{"formula": "NaZnAsS3", "sg": "P21/m", "xc": "r²SCAN+rVV10", "calculated E_gap [eV]": 1.50}
{"formula": "CsAtO3", "sg": "R3m", "xc": "HSE06", "calculated E_gap [eV]": 3.22}
{"formula": "CuMnRuO6", "sg": "P-31c", "xc": "HSE06", "calculated E_gap [eV]": 0.30}
{"formula": "AuRh(SO4)2", "sg": "C2/m", "xc": "r2SCAN", "calculated E_gap [eV]": 1.36}